At the DFT-HSE06 level, interstitial N in wurtzite ZnO (space group P63mc) (charge 0, spin 1/2, about Cs symmetry) shows a total nitrogen spin population of 0.75 electrons, a total oxygen spin population of 0.21 electrons and a total zinc spin population of 0.04 electrons. At the r²SCAN on HSE06 geometries level, Sc replacing Si (Sc_Si) in β-N4Si3 (charge 0, spin 1/2, about Cs symmetry) shows a total nitrogen spin population of 1.01 electrons, a total scandium spin population of -0.01 electrons and a total silicon spin population of 0.00 electrons.